When As substituting for S (site 6 of 6) in Mo3ReS6Te2 [P1] (1 in 12) is calculated with rVV10, the substitution energy E$_{sub}$ is 0.8 eV.
When the neutral Nb vacancy in BiK$_3$Nb$_2$O$_9$ [P-3m1] (30-atom supercell, elemental reference states) is calculated with SCAN+rVV10 (remark: doubtful: it includes the strain energy of another functional's geometry), the energy of formation is 17.5 eV.